Q: What does r2SCAN+rVV10 give for an Al atom (bonded to 2 C and Cl, and to O of the surface) of intact adsorbed AlMe2Cl on α-quartz SiO2(10-10) with 7.6 vicinal ≡Si-OH per nm² (adsorbed at an areal density of 0.76/nm²)?
A: The minimum Al–C bond length is 1.95 Å, the largest bonded Al–C distance is 1.96 Å, the bonded Al–Cl distance is 2.20 Å, the distance from adsorbate Al to the bonded surface O atom is 1.92 Å and the height relative to the topmost heavy atom of the surface before adsorption is 1.8 Å.